Computed values

With ωB97X-D3(BJ), we obtain for gaseous SnH2(OH) (name: dihydrido(hydroxo)tin) a minimum center–ligand bond length r(Sn–H) of 1.715 angstrom, a longest Sn–H distance from the central atom to a ligand of 1.727 angstrom, a Sn-O internuclear distance of 1.975 angstrom, a H–Sn–H valence angle of 112 degrees, a smallest hydrogen–tin–oxygen angle of 102 degrees and a maximum H-Sn-O angle of 107 degrees. Calculations on gaseous SnH3(NH2) (name: amidotrihydridotin) with ωB97X-D3(BJ) yield a minimum center–ligand bond length r(Sn–H) of 1.699 angstrom, a longest Sn–H distance from the central atom to a ligand of 1.711 angstrom, a Sn-N internuclear distance of 2.027 angstrom, a smallest H–Sn–H bond angle of 110 degrees, a largest angle subtended at Sn by two H atoms of 112 degrees and a smallest hydrogen–tin–nitrogen angle of 106 degrees.